H_i in a-In-Ge-O (In:Ge = 5:1) (charge state -1, H forms a hydroxyl on an O with three In neighbours (2.19, 2.21, 2.24 Å), nearest other O 2.44 Å from H) was studied in r²SCAN (remark: a learned potential made the glass; this method's wavenumbers just missed their lab check), where its harmonic O-H stretch wavenumber equals 3657 cm-1, its O-H bond length equals 0.971 Å and its Bader charge of H equals 0.58 e.
H_i in a-In-Sb-O (In:Sb = 5:1) (q = +1, hydroxyl, r(O–Sb) = 2.08 Å, r(O–In) = 2.33 Å, r(H···O) = 1.9 Å for the next-nearest O) was studied in r²SCAN (remark: a learned potential made the glass; this method's wavenumbers just missed their lab check), where its harmonic O-H stretch wavenumber equals 3299 cm-1, its O-H bond length equals 0.989 Å and its Bader charge of H equals 0.61 e.
Within r²SCAN, H_i in a-In-W-O (In:W = 5:1) (charge state -1, H forms a hydroxyl on an O with three In neighbours (2.15, 2.29, 2.53 Å), nearest other O 2.04 Å from H) (remark: a learned potential made the glass; this method's wavenumbers just missed their lab check) is found to have a harmonic O-H stretch wavenumber of 3586 cm-1, a O-H bond length of 0.975 Å and a Bader charge of H of 0.61 e.
H_i in a-Sn-Zn-O (Sn:Zn = 1:1) (charge state q = +1, hydroxyl with r(O–Sn) = 1.99, 2.20 Å and r(H···O) = 1.62 Å to the next O) was studied in r²SCAN (remark: a learned potential made the glass; this method's wavenumbers just missed their lab check), where its harmonic O-H stretch wavenumber equals 2811 cm-1, its O-H bond length equals 1.012 Å and its Bader charge of H equals 0.64 e.
interstitial H in amorphous In-Mg-Zn-O with an In:Mg:Zn atomic ratio of 3:1:2 (charge -1, as a hydroxyl whose O is bonded to In at 2.14 Å, Mg at 2.20 Å, In at 2.27 Å, In at 2.44 Å, with the next O 1.65 Å from H) was studied in r²SCAN (remark: a learned potential made the glass; this method's wavenumbers just missed their lab check), where its harmonic O-H stretch wavenumber equals 2981 cm-1, its O-H bond length equals 1.004 Å and its Bader charge of H equals 0.62 e.
Within r²SCAN, interstitial H in amorphous In-Zn oxide (In:Zn = 1:5) (charge +1, as a hydroxyl whose O is bonded to Zn at 2.04 Å, Zn at 2.13 Å, Zn at 2.17 Å, with the next O 2.28 Å from H) (remark: a learned potential made the glass; this method's wavenumbers just missed their lab check) is found to have a harmonic O-H stretch wavenumber of 3581 cm-1, a O-H bond length of 0.975 Å and a Bader charge of H of 0.57 e.
Within r²SCAN, complex of one oxygen vacancy and 2 hydrogen atoms near the a-SiO2/a-InGaZnO4 interface (depth in a-InGaZnO4 = 0.7 Å, relative to interface 2) (remark: one site in one model; the passivant doesn't stay bonded at the defect; this method missed its lab check) is found to have a harmonic O-H stretch wavenumber (charge state +4) of 3052 cm-1, an anharmonic O-H stretch wavenumber (charge state +4) of 2644 cm-1, a harmonic O-D stretch wavenumber (charge state +4) of 2222 cm-1 and an anharmonic O-D stretch wavenumber (charge state +4) of 2012 cm-1.